Task: estimate the DFT (PBEsol) result for TlCuO2 (P63/mmc) (+3% biaxial strain in the (0001) plane).
Answer: strain energy per atom 8.695 meV atom⁻¹ and mean in-plane stress σ_∥ (positive = tensile) 3.141 GPa

Task: estimate the MACE-MPA-0 (machine-learned potential) result for monoclinic Pb3Te2Br2 (C2/m, No. 12) (remark: without LO-TO splitting).
Answer: ω_max(Γ) 112 1/cm

Task: estimate the DFT (r2SCAN) result for Ba2CaTaO6 (C2/m) (+1% biaxial strain in the (001) plane, other dimensions held).
Answer: DOS near E_F (about ±0.2 eV) 0.934 states/eV per atom, strain energy per atom 1.953 meV atom⁻¹ and mean in-plane stress σ_∥ (positive = tensile) 2.419 GPa

Task: estimate the DFT (r2SCAN) result for Sn2SiGe2 (R3m) (+1.2% biaxial strain in the (0001) plane).
Answer: DOS near E_F (about ±0.2 eV) 0.061 states/eV per atom, strain energy per atom 2.777 meV atom⁻¹ and mean in-plane stress σ_∥ (positive = tensile) 1.478 GPa

Task: estimate the hybrid DFT (HSE06) result for LiLa2FeO6 (R-3) (+1.5% uniaxial strain along [0001]) (remark: not the ground state).
Answer: average strain perpendicular to the loading direction -0.399 %

Q: What does hybrid DFT (HSE06) give for monoclinic Mo5Ag2 (C2/m, No. 12) (cell parameters taken from Mo5Cu2)?
A: The calculated electronic band gap is 0.00 eV.

Task: estimate the hybrid DFT (HSE06) result for monoclinic Ag2CdGeSe3Te (Cm, No. 8) (uniaxial strain ∥ [100]: +1%).
Answer: distance from silver to the furthest atom in its first coordination sphere 2.778 Å and average strain perpendicular to the loading direction -0.332 %

Task: estimate the DFT (r2SCAN) result for A15 Nb3Al (Pm-3n) (at 4.5 GPa).
Answer: atomic volume 17.0 Å³/atom

Task: estimate the DFT (r2SCAN) result for orthorhombic La2Fe2CoPtB4 (C222, No. 21) (uniaxial strain ∥ [001]: -1.5%).
Answer: unit cell dimension a 5.263 Å, cell length b 10.27 Å, c-axis lattice parameter 5.176 Å, theoretical density 8.152 g cm⁻³, average nearest-neighbor distance 2.189 Å and distance from boron to the closest atom in its first coordination shell 1.930 Å

Task: estimate the DFT (r2SCAN) result for Au2CoGeS4 (Pmn21) (spins alternating (001) planes).
Answer: net magnetic moment μ 0.00 μB/atom

Task: estimate the DFT (PBEsol) result for orthorhombic W2Mo5Co (Pmmm, No. 47) (remark: without LO-TO splitting).
Answer: ω_max(Γ) 269 1/cm

Task: estimate the r2SCAN+D3(BJ) result for monoclinic C6H2F4O2 (P2_1/c, No. 14) (ε_biax = +1% in the (010) plane).
Answer: atomic volume 10.5 Å³/atom

Q: What does DFT (PBEsol) give for monoclinic YMn3Ga9 (C2/m, No. 12)?
A: The net magnetic moment μ is 0.35 μB/atom.

Q: What does DFT (PBEsol) give for orthorhombic CoCrSb (Pnma, No. 62)?
A: The E_f is 0.19 eV per atom.

Task: estimate the TASK result for high-pressure clinoenstatite (MgSiO3) ([001], [010] shear strain component = +5.4%).
Answer: calculated minimum vertical band gap 7.390 eV
When unstrained MgSiO3 (enstatite, Pbca) is measured, the band gap is 8.8 eV (300 K, normal-incidence specular reflectance).

Task: estimate the DFT (PBEsol) result for tetragonal CoPd2 (I4/mmm, No. 139) (remark: without LO-TO splitting).
Answer: ω_max(Γ) 248 1/cm

Q: What does PET-OMAD-S (machine-learned potential) give for Sb3GaPAs3 (Cm)?
A: The E_f is 0.09 eV per atom.

Task: estimate the hybrid DFT (HSE06) result for Si2CO6 (C2) (+1% biaxial strain in the (001) plane).
Answer: calculated minimum vertical band gap 8.256 eV

Q: What does DFT (r2SCAN) give for a sheet of NbSe2Cl2 (uniaxial ΔL/L_0 = -1% along the in-plane direction orthogonal to a shortest lattice vector)?
A: The CBM depth below vacuum is 4.10 eV.

Task: estimate the hybrid DFT (HSE06) result for rhombohedral Li4CuBr5 (R3m, No. 160).
Answer: unit cell dimension a 4.118 Å, c-axis lattice parameter 50.48 Å, theoretical density 3.298 g cm⁻³, average nearest-neighbor distance 2.516 Å, distance from copper to the closest atom in its first coordination shell 2.484 Å and distance from copper to the furthest atom in its first coordination sphere 2.501 Å

Q: What does SCAN+rVV10 give for trigonal Zr2TiSe6 (P-31m, No. 162)?
A: The E_f is -1.43 eV per atom.

Q: What does LC-ωPBE give for tetragonal Y3Ta2N5O2 (I4/mmm, No. 139) (at 15 GPa)?
A: The calculated minimum vertical band gap is 6.658 eV.

Task: estimate the DFT (r2SCAN) result for monoclinic Ba3RuO6 (C2/m, No. 12).
Answer: DOS near E_F (about ±0.2 eV) 0.500 states/eV per atom, spin polarisation near the Fermi level 100 % and maximum local spin moment 1.423 μ_B

Q: What does PBEsol+DMFT give for tetragonal BaNdV2O5 (P4/mmm, No. 123) (remark: 4f levels left out)?
A: The calculated electronic band gap is 0.00 eV.